Calculated properties

formula  space group  system  functional  remark  result
MnRuCoGa  F-43m  -  BEEF-vdW  -  average DOS within approximately ±0.4 eV of the Fermi level 0.782 states/eV per atom; spin polarization near EF 71.95 %; largest single-site spin moment (m_max) 2.689 μ_B
Ca2PdCuP2  P-6m2  Mg replacing Ca, 1/18 substitution  hybrid DFT (HSE06)  -  average DOS within approximately ±0.4 eV of the Fermi level 0.137 states/eV per atom
ZrTiAs2Te2  Imm2  neutral Te on the Ti site, supercell of 30 atoms  DFT (r2SCAN)  -  average DOS within approximately ±0.4 eV of the Fermi level 0.283 states/eV per atom
NiGa4Al  I4/mcm  Zn substituting for Ga, 1 in 16  DFT (r2SCAN)  doubtful  average DOS within approximately ±0.4 eV of the Fermi level 0.262 states/eV per atom
ZrTi3Pt4Si4  Pm  Mg substituting for Ti (site 1 of 3), 1 in 6  hybrid DFT (HSE06)  -  average DOS within approximately ±0.4 eV of the Fermi level 0.300 states/eV per atom
Ca2Cu4SiGe  P-3m1  Zn replacing Cu (next to 3 Cu and 3 Si), 1/16 substitution  DFT (r2SCAN)  -  average DOS within approximately ±0.4 eV of the Fermi level 0.345 states/eV per atom
ScCuIn  P31m  neutral In on the Sc site, supercell of 27 atoms  hybrid DFT (HSE06)  -  average DOS within approximately ±0.4 eV of the Fermi level 0.327 states/eV per atom
BaSrMg2Si2  P4mm  Sb substituting for Si (site 2 of 2), 1 in 16  TM  doubtful  average DOS within approximately ±0.4 eV of the Fermi level 0.294 states/eV per atom
NaLiRu2O6  C2  -  DFT (r2SCAN)  -  average DOS within approximately ±0.4 eV of the Fermi level 0.450 states/eV per atom
NbCr4Ga  F-43m  Si replacing Ga, 1/4 substitution  AM05  -  average DOS within approximately ±0.4 eV of the Fermi level 0.618 states/eV per atom
Nb4InC2O  P-6m2  -  TM  -  average DOS within approximately ±0.4 eV of the Fermi level 0.443 states/eV per atom
Y2InSn2  P4/mbm  neutral Sn monovacancy, supercell of 30 atoms  hybrid DFT (HSE06)  -  average DOS within approximately ±0.4 eV of the Fermi level 0.413 states/eV per atom
Sc4Ge3  I-43d  In replacing Ge, 1/12 substitution  DFT (PBEsol)  doubtful: the average over energy may be far from the value at the Fermi level itself, and can even change the other way  average DOS within approximately ±0.4 eV of the Fermi level 0.497 states/eV per atom
Y4ScAs5  I4/m  Ca replacing Sc, 1/4 substitution  r²SCAN+SOC  -  average DOS within approximately ±0.4 eV of the Fermi level 0.129 states/eV per atom
Hf2Zn3In  Fmmm  neutral Zn monovacancy (next to 6 Hf, 3 In and 2 Zn), supercell of 36 atoms  vdW-DF3-opt2  -  average DOS within approximately ±0.4 eV of the Fermi level 0.546 states/eV per atom
SnW2MoS8  Pmm2  As replacing S (next to 1 Mo and 2 W), 1/16 substitution  HSEsol  -  average DOS within approximately ±0.4 eV of the Fermi level 0.220 states/eV per atom
Y4Nb2Ir8GaSi5  Cmm2  far configuration  DFT (PBEsol)  -  average DOS within approximately ±0.4 eV of the Fermi level 0.559 states/eV per atom; E(pair) − E(isolated defects) 0.060 eV
HfSnPt2Se8  P-1  Ga replacing Sn, 1/4 substitution  rVV10  -  average DOS within approximately ±0.4 eV of the Fermi level 0.266 states/eV per atom
TiSbTe  C2/m  neutral Sb on the Ti site, supercell of 30 atoms  r²SCAN+D3(BJ)  -  average DOS within approximately ±0.4 eV of the Fermi level 0.357 states/eV per atom
Ca2IrPt3Si4  C222  Zr replacing Ca, 1/6 substitution  rMS-RPBEl  -  average DOS within approximately ±0.4 eV of the Fermi level 0.362 states/eV per atom
NiPS  Pca21  -  DFT (PBEsol)  -  average DOS within approximately ±0.4 eV of the Fermi level 0.560 states/eV per atom
Co2NiAl  R3m  -  MS1  -  average DOS within approximately ±0.4 eV of the Fermi level 0.693 states/eV per atom; spin polarization near EF -33.10 %; largest single-site spin moment (m_max) 1.837 μ_B
ZrNb3C3  R3m  -  DFT (PBEsol)  -  average DOS within approximately ±0.4 eV of the Fermi level 0.540 states/eV per atom
NbWS2Te2  Cm  -  HSE06+D3(BJ)  -  average DOS within approximately ±0.4 eV of the Fermi level 0.422 states/eV per atom